Simulation summary

rev-vdW-DF2//r²SCAN+rVV10 run on clean W(110), HfCl4 adsorbed on a full inhibitor layer of butanethiol (bound by BuSH → C4H9* + S* + ½ H2; 2.7 per nm²), less one molecule per cell,, 1.48 nm² cell (remark: not checked against measurements) finished: energy of molecular adsorption, with negative values meaning bound = -1.88 eV
optB88-vdW//r²SCAN+rVV10 run on bare Ru(0001), bis(cyclopentadienyl)ruthenium adsorbed on a full inhibitor layer of 3-hexyne (bound by hexyne → C6H9* + ½ H2; 3.2 per nm²), less one molecule per cell,, 1.57 nm² cell (remark: not checked against measurements) finished: energy of molecular adsorption, with negative values meaning bound = -0.66 eV
HSE06-D3(BJ)//r²SCAN+rVV10 run on amorphous Si3N4 with 4.3 NH2 and 4.3 NH per nm², WF6 adsorbed on a full inhibitor layer of acetylacetone (enol) (bound by Hacac + NH2* → C5H7O2* + NH3; 3.4 per nm²), less one molecule per cell,, 1.16 nm² cell (remark: not checked against measurements; one patch of a glass that a learned potential made; the slab has a lower form) finished: energy of molecular adsorption, with negative values meaning bound = -0.42 eV
HSE06-D3(BJ)//r²SCAN+rVV10 run on methylated amorphous SiO2 (a model of SiOCH), with 2.8 Si-CH3 and 1.4 OH per nm², pyrrole adsorbed, 1.45 nm² cell (remark: not checked against measurements; one patch of a glass that a learned potential made; the slab may have a lower form) finished: energy of molecular adsorption, with negative values meaning bound = -0.75 eV
r²SCAN+rVV10 run on a-HfO2 (6.7 OH/nm²), (tert-butyl)(dimethylamino)dimethylsilane adsorbed, 1.19 nm² cell (remark: not checked against measurements; one patch of a glass that a learned potential made) finished: energy of molecular adsorption, with negative values meaning bound = -1.19 eV
optB88-vdW//r²SCAN+rVV10 run on clean TiN(100) surface, tetrakis(dimethylamido)molybdenum adsorbed on a full inhibitor layer of aniline (bound by aniline → C6H6N* + ½ H2; 4.5 per nm²), less one molecule per cell,, 1.78 nm² cell (remark: not checked against measurements) finished: energy of molecular adsorption, with negative values meaning bound = -1.07 eV
r²SCAN+rVV10 run on a-Al2O3 (7.2 OH/nm²), MoF6 adsorbed on a full inhibitor layer of acetic acid (bound by AcOH + OH* → C2H3O2* + H2O; 5.4 per nm²), 1.11 nm² cell (remark: not checked against measurements; one patch of a glass that a learned potential made; the reference layer relaxed to a lower form; the slab has a lower form) finished: energy of molecular adsorption, with negative values meaning bound = -0.69 eV
optB88-vdW//r²SCAN+rVV10 run on clean Mo(110), bis(ethylcyclopentadienyl)ruthenium adsorbed on a full inhibitor layer of ethanol (bound by EtOH → C2H5O* + ½ H2; 5.9 per nm²), less one molecule per cell,, 1.54 nm² cell (remark: not checked against measurements; the reference layer relaxed to a lower form) finished: energy of molecular adsorption, with negative values meaning bound = -0.81 eV
rev-vdW-DF2//r²SCAN+rVV10 run on bare Cu(111), tetrakis(ethylmethylamido)hafnium adsorbed on a full inhibitor layer of pyridine (bound by pyridine → C5H4N* + ½ H2; 4.7 per nm²), less one molecule per cell,, 1.48 nm² cell (remark: not checked against measurements) finished: energy of molecular adsorption, with negative values meaning bound = -0.89 eV